DFT results

Q: What does r²SCAN give for PdRuNb [Cmcm, no. 63]?
A: The elastic modulus c11 is 294 GPa, the elastic modulus c12 is 206 GPa, the elastic modulus c13 is 204 GPa, the elastic modulus c22 is 331 GPa, the elastic modulus c23 is 149 GPa and the elastic modulus c33 is 331 GPa.

Q: What does r²SCAN give for Ga9Cu11 [C2/m, no. 12]?
A: The cell volume per atom is 13.7 Å³ per atom.

Task: estimate the r²SCAN result for Sn4Sc3 [Cmcm, no. 63].
Answer: product of resistivity and electron mean free path along the least favourable axis 32.7 ×10⁻¹⁶ Ω m²

Task: estimate the r2SCAN+rVV10 result for bismuth phosphide [C2/m, no. 12].
Answer: product of resistivity and electron mean free path along the least favourable axis 35.5 ×10⁻¹⁶ Ω m²

Task: estimate the r2SCAN+rVV10 result for RbHI3 [C2/m, no. 12].
Answer: E_hull 82 meV per atom, cohesive energy (E_coh) 2.15 eV/atom, density ρ 3.65 g/cm3 and ΔE_f with SOC -0.632 eV/atom

Q: What does r²SCAN give for Ga4Rh3Fe [P4/mmm, no. 123]?
A: The largest sphere-integrated spin magnetisation is 2.45 μB.

Task: estimate the r2SCAN+rVV10 result for SrAuScTe3 [Pnma].
Answer: average partial charge on strontium by Bader partitioning 1.49 e, average partial charge on gold by Bader partitioning -0.50 e, average partial charge on scandium by Bader partitioning 1.70 e and average partial charge on tellurium by Bader partitioning -0.90 e

Task: estimate the HSE06 result for ThCdCs2O4 [P2/m, no. 10].
Answer: computed smallest direct band-gap energy E_g,dir 3.97 eV, computed E_gap with SO coupling 3.52 eV and computed minimum direct band gap with spin-orbit coupling 3.95 eV

Task: estimate the r2SCAN+U result for MnZnGe2O6 [C2/c, no. 15].
Answer: elastic modulus c11 138 GPa, elastic modulus c12 61.2 GPa, elastic modulus c13 53.1 GPa, elastic modulus c22 117 GPa, elastic modulus c23 74.2 GPa and elastic modulus c33 213 GPa

Task: estimate the r2SCAN+rVV10 result for Bi5La4Sr [Immm, no. 71].
Answer: minimum lanthanum–bismuth bond distance d_min 3.26 Å and minimum strontium–bismuth bond distance d_min 3.32 Å

Q: What does r²SCAN give for Rh4Cu3 [I4/mmm]?
A: The elastic modulus c11 is 342 GPa, the elastic modulus c12 is 137 GPa, the elastic modulus c13 is 182 GPa, the elastic modulus c33 is 251 GPa, the elastic modulus c44 is 130 GPa and the elastic modulus c66 is 97.3 GPa.

Q: What does r²SCAN give for ZrTiCo [Imma]?
A: The EFG tensor eigenvalue V_zz for Zr is 5.66 ×10²¹ V/m², the asymmetry parameter of the electric field gradient at Zr is 0.86, the magnitude of C_Q(Zr) is 24.1 MHz, the highest Zr NQR frequency is 6.52 MHz, the EFG tensor eigenvalue V_zz for Ti is 3.55 ×10²¹ V/m² and the asymmetry parameter of the electric field gradient at Ti is 0.12.